r2SCAN predicts that orthorhombic scandium monogermanide (Cmcm) has a width of the hyperbolic range of photon energy of 0.00 eV, a chroma C* of 3, a lightness L* of 71, a redness a* of -3, a yellowness b* of 0.00 and a least plasma energy over polarisations of 2.27 eV.
r²SCAN+rVV10 predicts that Th2Se4SCl (Pmm2) has a width of the hyperbolic range of photon energy of 1.84 eV, a chroma C* of 10, a lightness L* of 63, a redness a* of 4, a yellowness b* of 9 and a least plasma energy over polarisations of 0.09 eV.
r²SCAN+rVV10 gives tetragonal BaOs₂B₂ (I4/mmm) a width of the hyperbolic range of photon energy of 0.75 eV, a chroma C* of 2, a lightness L* of 65, a redness a* of -1, a yellowness b* of 2 and a least plasma energy over polarisations of 0.96 eV.
r2SCAN predicts that monoclinic Th₃Ru (C2/m) has a width of the hyperbolic range of photon energy of 0.00 eV, a chroma C* of 3, a lightness L* of 86, a redness a* of 1, a yellowness b* of 3 and a least plasma energy over polarisations of 3.18 eV.
r²SCAN+rVV10 predicts that tetragonal tantalum disilicide (I4/mmm) has a width of the hyperbolic range of photon energy of 0.00 eV, a chroma C* of 3, a lightness L* of 74, a redness a* of 1, a yellowness b* of 3 and a least plasma energy over polarisations of 5.04 eV.
r2SCAN gives ZrSi2-type hafnium disilicide a width of the hyperbolic range of photon energy of 0.00 eV, a chroma C* of 1, a lightness L* of 78, a redness a* of -1, a yellowness b* of 1 and a least plasma energy over polarisations of 2.70 eV.
r²SCAN+rVV10 predicts that KLi4Sb4 (Immm) has a width of the hyperbolic range of photon energy of 1.79 eV, a chroma C* of 7, a lightness L* of 72, a redness a* of -1, a yellowness b* of -7 and a least plasma energy over polarisations of 3.35 eV.
r2SCAN predicts that orthorhombic Nb₂N₃ (Immm) has a width of the hyperbolic range of photon energy of 0.98 eV, a chroma C* of 9, a lightness L* of 69, a redness a* of -2, a yellowness b* of -9 and a least plasma energy over polarisations of 1.11 eV.
r2SCAN gives cubic Nb₆PtAl (Pm3̄) a width of the hyperbolic range of photon energy of 0.00 eV, a chroma C* of 2, a lightness L* of 84, a redness a* of 1, a yellowness b* of 1 and a least plasma energy over polarisations of 3.22 eV.
r²SCAN+rVV10 predicts that tetragonal SrGa₂Al₂ (I4/mmm) has a width of the hyperbolic range of photon energy of 0.09 eV, a chroma C* of 5, a lightness L* of 81, a redness a* of -5, a yellowness b* of -1 and a least plasma energy over polarisations of 2.87 eV.
r2SCAN gives tetragonal MgGa₃Ge (P4/nmm) a width of the hyperbolic range of photon energy of 0.18 eV, a chroma C* of 1, a lightness L* of 92, a redness a* of 0.00, a yellowness b* of -1 and a least plasma energy over polarisations of 3.45 eV.
r2SCAN gives tetragonal Na₂CaRhSi (P4/nmm) a width of the hyperbolic range of photon energy of 0.00 eV, a chroma C* of 9, a lightness L* of 79, a redness a* of -2, a yellowness b* of 9 and a least plasma energy over polarisations of 2.96 eV.
r2SCAN gives cubic LiCu₂Al (Fm3̄m) a width of the hyperbolic range of photon energy of 0.00 eV, a chroma C* of 30, a lightness L* of 84, a redness a* of 9, a yellowness b* of 29 and a least plasma energy over polarisations of 8.74 eV.
r²SCAN+rVV10 predicts that cubic Nb₄Mo₃Pd (Im3̄m) has a width of the hyperbolic range of photon energy of 0.00 eV, a chroma C* of 3, a lightness L* of 84, a redness a* of 3, a yellowness b* of 2 and a least plasma energy over polarisations of 5.57 eV.
r2SCAN gives cubic Mg₂AgGe (Fm3̄m) a width of the hyperbolic range of photon energy of 0.00 eV, a chroma C* of 2, a lightness L* of 88, a redness a* of 1, a yellowness b* of 2 and a least plasma energy over polarisations of 7.48 eV.
r2SCAN gives tetragonal MgZnGe (P4/nmm) a width of the hyperbolic range of photon energy of 0.00 eV, a chroma C* of 11, a lightness L* of 79, a redness a* of -1, a yellowness b* of -11 and a least plasma energy over polarisations of 3.24 eV.
r2SCAN predicts that Mg6AuGa2 (P-62c) has a width of the hyperbolic range of photon energy of 0.00 eV, a chroma C* of 1, a lightness L* of 91, a redness a* of 1, a yellowness b* of 1 and a least plasma energy over polarisations of 4.45 eV.
r2SCAN gives tetragonal CaZn₂Ge₂ (I4/mmm) a width of the hyperbolic range of photon energy of 0.00 eV, a chroma C* of 4, a lightness L* of 78, a redness a* of 2, a yellowness b* of -4 and a least plasma energy over polarisations of 3.54 eV.
r²SCAN+rVV10 predicts that tetragonal zirconium silicon sulfide (P4/nmm) has a width of the hyperbolic range of photon energy of 0.35 eV, a chroma C* of 3, a lightness L* of 73, a redness a* of -1, a yellowness b* of 3 and a least plasma energy over polarisations of 1.09 eV.
r2SCAN gives cubic Lu₂PdZn (Fm3̄m) a width of the hyperbolic range of photon energy of 0.00 eV, a chroma C* of 17, a lightness L* of 73, a redness a* of 5, a yellowness b* of 16 and a least plasma energy over polarisations of 5.42 eV.
r²SCAN+rVV10 predicts that tetragonal ordered Na₀.₅Li₀.₅In (P4/mmm) has a width of the hyperbolic range of photon energy of 0.25 eV, a chroma C* of 12, a lightness L* of 88, a redness a* of 11, a yellowness b* of 2 and a least plasma energy over polarisations of 6.36 eV.
r²SCAN+rVV10 gives trigonal Pt₃Pb₂Te₂ (P3̄m1) a width of the hyperbolic range of photon energy of 0.00 eV, a chroma C* of 1, a lightness L* of 81, a redness a* of -1, a yellowness b* of 0.00 and a least plasma energy over polarisations of 3.38 eV.
r2SCAN gives tetragonal Mg₃NiPd₂Sn₃ (I4̄m2) a width of the hyperbolic range of photon energy of 0.00 eV, a chroma C* of 31, a lightness L* of 84, a redness a* of -2, a yellowness b* of 31 and a least plasma energy over polarisations of 5.71 eV.
r²SCAN+rVV10 gives tetragonal CaSbBr (P4/nmm) a width of the hyperbolic range of photon energy of 2.15 eV, a chroma C* of 29, a lightness L* of 79, a redness a* of 1, a yellowness b* of 29 and a least plasma energy over polarisations of 0.21 eV.